| compound | system | method | remark | quadrupole coupling C_Q of ¹⁷O [MHz] |
|---|---|---|---|---|
| am-InGaZnO4 | O atom (bonded to 2 In and 1 Ga; to 2 In, 1 Ga and 1 Zn without the defect; 3.15 Å from the defect) at an O vacancy (charge 0; the missing O was bonded to 2 Ga and 1 Zn; nearest metals Ga at 1.4 Å, Ga at 1.5 Å, Zn at 2.8 Å, In at 2.9 Å and In at 3.4 Å) | LAK on r2SCAN geometries | such values missed their lab check; a learned potential made the glass; includes a lasting rearrangement of the glass | 4.85 |